We ran HSEsol on AlBTaTi₂ (P4/mmm) and found that its calculated band gap is 0.00 eV.